{"compound": "reaction AlCl(NH3)(g) + e⁻ → AlCl⁻(g) + NH3⁺(g) + e⁻", "method": "CCSD(T)//ωB97X-D3(BJ)", "remark": "not checked against measurements", "thermodynamic threshold energy at 0 K [eV]": 10.43}
{"compound": "gaseous TaCl4(StBu)⁻", "system": "doublet, anion of: (tert-butanethiolato)tetrachlorotantalum", "method": "ωB97X-D3(BJ)", "maximum Cl–Ta–S valence angle [°]": 113}